First-principles data

r2SCAN meta-GGA gives Ba2 Ga1 Pd4 Zn3 (P-4m2, no. 115) an absorption of a small sphere in water (400 to 700 nm) of 28 μm²/μm³ and an absorption of a small sphere in water (700 to 1350 nm) of 5.4 μm²/μm³.
r2SCAN meta-GGA gives Rh2 Zn1 Zr1 (P4/mmm, no. 123) an absorption of a small sphere in water (400 to 700 nm) of 13 μm²/μm³ and an absorption of a small sphere in water (700 to 1350 nm) of 4.5 μm²/μm³.
r2SCAN meta-GGA gives Rh3Zn2Al (Cmmm) an absorption of a small sphere in water (400 to 700 nm) of 19 μm²/μm³ and an absorption of a small sphere in water (700 to 1350 nm) of 7.9 μm²/μm³.
r2SCAN meta-GGA predicts that As2 Ba1 La1 Ni2 (P-3m1, no. 164) has an absorption of a small sphere in water (400 to 700 nm) of 21 μm²/μm³ and an absorption of a small sphere in water (700 to 1350 nm) of 8.6 μm²/μm³.
r2SCAN meta-GGA gives Al2 Co3 Fe1 (P4/mmm, no. 123) an absorption of a small sphere in water (400 to 700 nm) of 13 μm²/μm³ and an absorption of a small sphere in water (700 to 1350 nm) of 5.5 μm²/μm³.
r2SCAN meta-GGA gives Al2 Au1 Fe1 (P4/mmm, no. 123) an absorption of a small sphere in water (400 to 700 nm) of 13 μm²/μm³ and an absorption of a small sphere in water (700 to 1350 nm) of 3.7 μm²/μm³.
r2SCAN meta-GGA gives Mn12 Nd1 (I-4m2, no. 119) an absorption of a small sphere in water (400 to 700 nm) of 15 μm²/μm³ and an absorption of a small sphere in water (700 to 1350 nm) of 4.8 μm²/μm³.
r2SCAN meta-GGA predicts that Y2Ir3PdGe4 (P-4m2) has an absorption of a small sphere in water (400 to 700 nm) of 22 μm²/μm³ and an absorption of a small sphere in water (700 to 1350 nm) of 5.3 μm²/μm³.
r2SCAN meta-GGA gives Li3Si9B36C (R3m) an absorption of a small sphere in water (400 to 700 nm) of 3.2 μm²/μm³ and an absorption of a small sphere in water (700 to 1350 nm) of 14 μm²/μm³.
r2SCAN meta-GGA predicts that Ir5 Mo2 Pd1 (Amm2, no. 38) has an absorption of a small sphere in water (400 to 700 nm) of 6.3 μm²/μm³ and an absorption of a small sphere in water (700 to 1350 nm) of 3.1 μm²/μm³.
r2SCAN meta-GGA gives Au4 Ga8 Si1 Sr1 (P4mm, no. 99) an absorption of a small sphere in water (400 to 700 nm) of 12 μm²/μm³ and an absorption of a small sphere in water (700 to 1350 nm) of 4.6 μm²/μm³.
r2SCAN meta-GGA predicts that Ba2 In2 Sn5 (P4/mmm, no. 123) has an absorption of a small sphere in water (400 to 700 nm) of 15 μm²/μm³ and an absorption of a small sphere in water (700 to 1350 nm) of 3.2 μm²/μm³.
r2SCAN meta-GGA predicts that C1 Hf2 Sb1 (R-3m, no. 166) has an absorption of a small sphere in water (400 to 700 nm) of 19 μm²/μm³ and an absorption of a small sphere in water (700 to 1350 nm) of 5.4 μm²/μm³.
r2SCAN meta-GGA gives triiron aluminide (P63/mmc, no. 194) an absorption of a small sphere in water (400 to 700 nm) of 15 μm²/μm³ and an absorption of a small sphere in water (700 to 1350 nm) of 4.5 μm²/μm³.
r2SCAN meta-GGA gives Ga1 Ni1 Y2 (P21/m, no. 11) an absorption of a small sphere in water (400 to 700 nm) of 23 μm²/μm³ and an absorption of a small sphere in water (700 to 1350 nm) of 6.1 μm²/μm³.
r²SCAN+rVV10 gives Ba1 Se4 Zr2 (Cmcm, no. 63) an absorption of a small sphere in water (400 to 700 nm) of 11 μm²/μm³ and an absorption of a small sphere in water (700 to 1350 nm) of 8.1 μm²/μm³.